1. β-Si3N4 (P63/m), interstitial Si, net spin 0 μB at charge -2 and 1 μB at charge -3: r²SCAN mass-weighted displacement ΔQ between the charge states (-2/-3) 5.65 amu^½ Å, largest displacement of an atom between the charge states (-2/-3) 0.54 Å
2. hydrogen interstitial (H_i) in amorphous In-Zn oxide with In:Zn = 1:5, average over sites: HSE06 (relaxed in HSE06) + transition-state theory with r2SCAN prefactors (remark: a learned potential made the glass; not checked against measurements; in r2SCAN it would probably ionise first at some sites; a larger cell would probably lower r2SCAN's barrier at some sites) log10 of the lowest-barrier hop's rate per second (charge -1, H moves among the metals, at 100 °C) 0.2, log10 of the lowest-barrier hop's rate per second (charge -1, H moves among the metals, at 250 °C) 3.9, log10 of the lowest-barrier hop's rate per second (charge -1, H moves among the metals, at 400 °C) 6.0
3. amorphous InGaZnO4 (cooled at 3 K/ps), In atom (bonded to 6 O; 2.90 Å from the defect) at interstitial H (charge -1; as H on metal; nearest metals Ga at 1.7 Å, Zn at 1.8 Å, Ga at 2.5 Å, In at 2.9 Å and In at 3.2 Å): r²SCAN (remark: such values missed their lab check, which had only other elements; a learned potential made the glass; usually not the lowest form at this charge) quadrupole coupling C_Q of ¹¹⁵In -313 MHz, field-gradient asymmetry η 0.19
4. t-Te, point defect C_i, using elemental reference phases for the atomic chemical potentials: HSE06 (remark: an unsure finite-size correction; a lower state may be missing; not checked against measurements) formation energy with Fermi level at valence band top (charge -2) 5.59 eV
5. gas-phase dissociative electron attachment e⁻ + BMe2(O2CH) → BMe(O2CH)⁻ + CH3: B2GP-PLYP-D3(BJ)//ωB97X-D3(BJ) (remark: not checked against measurements) thermochemical threshold energy at 0 K 2.75 eV
6. fully OH-passivated Si(111) (one group on each first-layer atom), band of the bend of OH bonded to Si (mixed with the motion of the slab's own bonds; 9 modes per cell), cell covering 1.2 square nanometres: rev-vdW-DF2 (remark: an idealized termination) harmonic wavenumber (intensity-weighted mean) 928 cm-1
7. gas-phase ion-pair dissociation e⁻ + MoClBr → MoCl⁺ + Br⁻ + e⁻: ωB97M-V//ωB97X-D3(BJ) (remark: not checked against measurements) thermochemical threshold energy at 0 K 8.02 eV
8. gas-phase reaction NH3 + SiF(OSiH3)3 → HF + Si(NH2)(OSiH3)3, second reactant: a molecular model of a fluoride; surface modeled: silica: PW6B95-D3(BJ)//ωB97X-D3(BJ) (remark: not checked against measurements) activation enthalpy at 298 K (from separated reactants, singlet path) 88.2 kJ/mol
9. oxygen vacancy near the HfO2/Si(001) interface, 3.8 Å inside amorphous HfO2 from interface 1 between HfO2 and the upper (001) surface of Si, 4-fold Hf-coordinated site: TASK (remark: one site in one model; not converged with the cell's size; a lower structure may be missing; the same calculation in HSE06 missed its lab check) effective correlation energy U (charge +1) -0.34 eV
10. gas-phase dissociative ionization e⁻ + AlMe(OH)2 → Al(OH)2 + CH3⁺ + 2 e⁻: B2GP-PLYP-D3(BJ)//ωB97X-D3(BJ) (remark: not checked against measurements) thermochemical threshold energy at 0 K 13.30 eV
11. In–O bond cleavage in In(OH)2(H2O)-OIn(OH)2(H2O) (a cluster model of In2O3) by HF together with H3O⁺ in aqueous solution, 3 additional H2O treated explicitly, pre-associated etchant at 1 mol dm⁻³, initial addition of the new group to the metal as an alternative to the lowest route found: ωB97M-V/SMD//B3LYP-D4 (remark: this method missed its lab check; the metal has fewer neighbors than in many solids, so may react far more easily than its film; the metal may hold too few waters; ωB97M-V's barriers on metals are below measured ones; forms with a further bridge, which can be much lower, were left out) Gibbs energy barrier at 25 °C (largest rise from the reactants or any minimum reached first) 64.7 kJ/mol
12. reaction AlF2(NH2)(g) + e⁻ → AlF(NH2)⁺(g) + F(g) + 2e⁻: PBE0-D3(BJ)//ωB97X-D3(BJ) (remark: not checked against measurements) thermochemical threshold energy at 0 K 14.20 eV